| Formula | Symmetry | Case | Theory | Remark | Result |
|---|---|---|---|---|---|
| NH₂ on OH/H-terminated Ge(100)-(2×1), one of each per dimer, with the OH groups all on one side of the dimer row | - | adsorbed without dissociation, 0.78/nm² | rev-vdW-DF2//r2SCAN+rVV10 | not checked against measurements; at best metastable, as a reacted form is lower in r2SCAN+rVV10; a bond of the surface opens | adsorption energy (negative if bound) -1.76 eV |
| gas-phase dissociative electron attachment e⁻ + Hf(tBu)Cl3 → Hf(tBu)Cl2 + Cl⁻ | - | - | PBE0-D3(BJ)//ωB97X-D3(BJ) | not checked against measurements | thermochemical threshold energy at 0 K 1.82 eV |
| β-Si₃N₄ | P6₃/m | V_N–P_Si, charge state -3, total spin 1/2, N site with CN = 3 (avg. N–Si 1.74 Å), point group ≈ Cs | PBEsol on HSE06 geometries | its atoms moved far from the named sites | net spin on all the N atoms 0.36 electrons; net spin on all the P atoms 0.49 electrons; net spin on all the Si atoms 0.15 electrons |
| an O vacancy holding one H in amorphous InGaZnO4 of low density (4.75 g/cm³) | - | charge -1, with H bonded to Ga at 1.57 Å, Zn at 2.08 Å, and 2.43 Å from the nearest O | r2SCAN | a learned potential made the glass; this method's wavenumbers just missed their lab check | highest harmonic wavenumber of H 1827 cm-1; Bader charge of H -0.42 e |
| bare W(110) | - | surface W atom (bonded to 10 W, and to O of the adsorbate; level with the adsorbate-free surface's top heavy atom; one of 4 alike) beside reacted H2O2 (split into 2 × OH (on W)), coverage 0.88 per nm² | PBEsol ΔSCF on r2SCAN+rVV10 geometries | its lab check passed, but had no case like this; other products may be lower | core-level W 4f7/2 binding energy (from the Fermi level, calibrated to one measured line) 31.29 eV; core-level W 4f7/2 binding-energy shift (relative to the substrate's own line) -0.10 eV |
| clean RuAl(110) | - | Si atom (bonded to 2 N and 2 C) of intact adsorbed SiMe2(NMe2)2, surface coverage 1.00 nm⁻² | PBEsol ΔSCF on r2SCAN+rVV10 geometries | its lab check passed, but had no case like this; the hole is probably overscreened in this small cell | core-level Si 2p3/2 binding energy (from the Fermi level, calibrated to one measured line) 101.77 eV |
| the gas-phase dissociative electron attachment e⁻ + Fe(C2H4)(CO)3 → Fe(C2H4)(CO)2⁻ + CO | - | - | ωB97M-V//ωB97X-D3(BJ) | not checked against measurements; a ground state's spin is unsure; spin-contaminated | thermochemical threshold energy at 0 K -0.32 eV |
| low quartz (SiO₂) | - | point defect Fe_Si, charge 0, spin 2, about C2 symmetry, nucleus: Si with 4 O at 1.61 to 1.62 Å, 3.13 Å from the atom with the most spin, mean of 2 alike | HSE06 | the isotropic part lacks core polarization | isotropic ²⁹Si hyperfine coupling a -6.23 MHz; axial ²⁹Si hyperfine coupling b (A∥ = a + 2b) -0.89 MHz |
| perovskite (SrTiO₃)_4 containing 1 Ti-site Sc and 1 O-site F | - | stress-free P1 cell, most stable ordering found, pseudocubic frame with a ≤ b ≤ c, single-domain state at 0 K, strain held fixed | PBEsol | the same calculation in r2SCAN+rVV10 missed its lab check; a very soft mode makes the permittivity uncertain along one axis; functionals disagree on how polar it is; the cell is polar, so this may be a frozen ferroelectric's response; omits the quantum motion that keeps real SrTiO3 non-polar | mean static permittivity 98.5; static permittivity along a 150; static permittivity along b 69.9; static permittivity along c 75.1 |
| the gas-phase dissociative ionization e⁻ + SiH(NHtBu) → Si(NHtBu)⁺ + H + 2 e⁻ | - | - | ωB97M-V//ωB97X-D3(BJ) | not checked against measurements | thermochemical threshold energy at 0 K 9.31 eV |
| free-standing defect-free h-BN monolayer with one Li adatom, at 4% biaxial tensile strain | - | at the relaxed adatom position | r2SCAN+rVV10 | - | Bader charge of Li 0.19 e; Hirshfeld moment of Li 0.74 μB; net spin moment 1 μB; shortest Li-N distance 2.41 Å |
| zinc-blende GaAs | F-43m | Ru on Ga's site | r2SCAN with HSE06 band edges | a charge may not be stable | lowest stable charge -1 e |
| gas-phase dissociation Rh(EtCp)(CO)⁻ → Rh(CO) + EtCp⁻ | - | - | ωB97M-V//ωB97X-D3(BJ) | not checked against measurements | dissociation energy at 0 K 2.59 eV |
| Mo_5/ML-MoS₂ (ML = monolayer) | - | most stable isomer not lying flat on the surface | r2SCAN+rVV10 | - | shortest Mo-Mo distance within the cluster 2.24 Å; shortest distance to a surface S atom 2.28 Å; net Bader charge on the cluster 1.72 e; net Hirshfeld spin moment on the cluster 1.4 μB; adhesion energy against the free cluster frozen in this shape (positive if bound) 5.84 eV |
| isolated neutral Si–Rb atom pair | - | b = 0 trajectory on the lowest electronic state found, as a function of relative translational energy | scalar-relativistic Hartree-Fock | not checked against measurements | distance of closest approach (at 1 eV) 2.376 Å; distance of closest approach (at 3 eV) 2.142 Å; distance of closest approach (at 10 eV) 1.705 Å; distance of closest approach (at 30 eV) 1.372 Å; distance of closest approach (at 100 eV) 1.041 Å; distance of closest approach (at 300 eV) 0.747 Å |
| otherwise unpassivated Si(001)-(2×1) | - | reaction Cl* + H* → HCl(g) (recombinative desorption) at neighbouring atoms of two dimers in one row (Si-Cl and C-H), 2.36 nm² surface cell | r2SCAN+rVV10 | other bonds change too; the surface rearranged as it relaxed | Cl-H distance at the transition state (a bond that the reaction forms) 1.48 Å; C-H distance at the transition state (a bond that the reaction breaks) 1.49 Å; Si-Cl distance at the transition state (a bond that the reaction breaks) 4.61 Å; lower bound on the transition state's imaginary frequency 491 cm-1 |
| gas-phase dissociative electron attachment e⁻ + IrCp(C2H4)2 → Ir(C2H4)2 + Cp⁻ | - | - | B2GP-PLYP-D3(BJ)//ωB97X-D3(BJ) | not checked against measurements | thermochemical threshold energy at 0 K 2.19 eV |
| HCl* + O* → OH* + Cl* on Rh(211) | - | - | rev-vdW-DF2 | a reactant or product has no intact minimum | Cl-H distance in the transition state (breaking bond) 1.43 Å; H-O distance in the transition state (forming bond) 1.53 Å; magnitude of the transition state's imaginary frequency (rigid slab) 386 cm-1; net Bader charge on the adsorbate in the transition state -0.78 e |
| the Σ11 (113)[1-10] symmetric tilt grain boundary in bcc Nb | - | - | r2SCAN | not checked against measurements | work of separation 3.99 J/m² |
| oxidation of the Si–Ge bond in SiGe (modeled as the cluster Si(GeH₃)(OH)₂-GeH₃) by H₂O₂ together with H₃O⁺ in water | - | 3 more explicit waters, c(etchant) = 1 mol/L, etchant preassembled, oxidation in multiple steps | PBE0-D3(BJ)/SMD//B3LYP-D4 | this method missed its lab check; ωB97M-V's barriers for Ge and SiGe are far above those from measured etch rates | Gibbs energy barrier at 25 °C (largest rise from the reactants or any minimum reached first) 64.7 kJ/mol; log10 of the Eyring rate per bond in s⁻¹ (25 °C, 1 mol/L of preassociated etchant) 1.5 |
| gas-phase reaction BH2(OiPr) → BH(OiPr) + H | - | - | a collision-limit estimate on PBE0-D3(BJ) | not checked against measurements | log10 of an upper bound on the high-pressure rate constant in s⁻¹ (200 °C) -29.1; log10 of an upper bound on the high-pressure rate constant in s⁻¹ (300 °C) -21.1; log10 of an upper bound on the high-pressure rate constant in s⁻¹ (400 °C) -15.4 |
| isolated neutral H–Kr atom pair | - | most stable electronic state found, plus sign indicates excess positive charge on the Kr side | scalar-relativistic r2SCAN | - | dipole moment (1.2 Å apart) 1.32 D; dipole moment (1.3 Å apart) 1.41 D; dipole moment (1.4 Å apart) 1.43 D; dipole moment (1.5 Å apart) 1.39 D; dipole moment (1.6 Å apart) 1.31 D; dipole moment (1.8 Å apart) 1.08 D |
| B-for-Si substitution at the (011) twin boundary of MnP-structure NiSi | - | solute concentration per unit boundary area: 1.51 nm⁻² | r2SCAN + Landauer transport | this method missed its lab check on pure metals' clean boundaries; may not be converged | specific resistance added to the clean boundary's 0 fΩ m²; specific resistance 1.83 fΩ m²; mean electron reflection probability 50.8 %; Landauer conductance per area 0.2770 ×10¹⁵ S/m² |
| gas-phase dissociative electron attachment e⁻ + Si(OH)3(OMe) → Si(OH)2(OMe)⁻ + OH | - | - | ωB97M-V//ωB97X-D3(BJ) | not checked against measurements | thermochemical threshold energy at 0 K 4.44 eV |
| cyclo[CH(O)CHCH2CH2CHCH] adsorbed on Ir(111) | - | - | optB88-vdW//rev-vdW-DF2 | the same calculation in rev-vdW-DF2 missed its lab check | formation energy (against H2O(g), CH4(g) and H2(g)) 5.04 eV |
| the gas-phase dissociation Sn(SiH3)2 → Sn(SiH3) + SiH3 | - | - | PBE0-D3(BJ)//ωB97X-D3(BJ) | not checked against measurements | bond dissociation energy at 0 K 2.20 eV |
| Al(CH₃)₂I on Cu(111) | - | - | r2SCAN+rVV10//rev-vdW-DF2 | the same calculation in rev-vdW-DF2 missed its lab check | adsorption energy (negative if bound) -2.05 eV; formation energy (against Al(s), CH4(g), HI(g) and H2(g)) -1.71 eV |
| the aqueous cleavage of the Si-N bond of Si(OH)3-NHSiH3 (a cluster model of silicon nitride) by water (helped by F⁻) | - | 3 further explicit waters, etchant at 1 mol/L, an alternative to the lowest path found, associative path | LC-ωPBE-D3(BJ)/SMD//B3LYP-D4 | this method missed its lab check; ωB97M-V's Si-N barriers are far below those from measured etch rates | Gibbs energy barrier at 25 °C (largest rise from the reactants or any minimum reached first) 90.0 kJ/mol |
| GaN(0001), with NH2 on three in four of the top Ga atoms and NH3 on the rest | - | - | PBEsol ΔSCF on r2SCAN+rVV10 geometries | its lab check passed, but had no case like this; the slab has an unscreened polarization field | core-level N 1s binding energy (interior line, about 6 Å deep, from the vacuum level, calibrated to one measured line) 401.15 eV |
| rutile TiO₂ | - | (100) film at -2% biaxial strain, space group Pnnm, the ideal rutile cell's axes, single domain at 0 K and fixed strain | r2SCAN+rVV10 with PBEsol's Born charges and ε∞ | this method missed its lab check; undoped rutile TiO2 comes out much too soft | permittivity between fields of ±1 MV/cm (normal to the film) 187; polarization induced by 1 MV/cm (normal to the film) 16.43 μC/cm²; energy density stored at 1 MV/cm (normal to the film) 7.68 J/cm³ |
| the reaction CH3CH2CH2CH2* → CH3CH2CH2CH* + H* on Mo(110) | - | - | optB88-vdW//rev-vdW-DF2 | the same calculation in rev-vdW-DF2 missed its lab check | activation barrier from the adsorbed reactant 0.65 eV |
| hydrogenated amorphous silicon carbonitride (SiCN:H) with 39% H (modelled as Si36N22C28H54) | - | reaction Si-C + NH3 → Si-NH2 + H-C of one molecule with one Si-C bond, at one 1.96 Å bond picked for a low transition state, with the attacked Si bonded to 1 N and 3 C, and the leaving C to 1 H and 3 Si at angles of 102°, 111° and 121° to the bond | r2SCAN on r2SCAN+rVV10 geometries | barely checked against measurements; the glass is a bond-switching model; probably about 0.2 eV too low, to judge by coupled cluster on molecules | transition-state energy (relative to the free gas and the empty glass) 0.75 eV; activation barrier (from the molecule's lowest state beside the bond) 0.89 eV |